First-principles data

Ag2S3Si (space group P21/c, monoclinic), +3% biaxial strain in the (001) plane, other dimensions held
functional: DFT-HSE06
calculated band gap: 2.60 eV

Ga2MgO6Sn (space group P-3m1, trigonal)
functional: TASK
calculated band gap: 1.94 eV